## barium hafnium lead oxide (Ba4Hf3PbO12) (P4/mmm, no. 123)
r2SCAN results
lowest zone-center optical phonon frequency (negative if imaginary): 54.63 cm^-1
average high-frequency dielectric constant: 4.617
direction-averaged n(0): 2.149

## LaPtGe2Al (I4mm)
r2SCAN+SOC results
computed VBM–CBM gap: 0.0 eV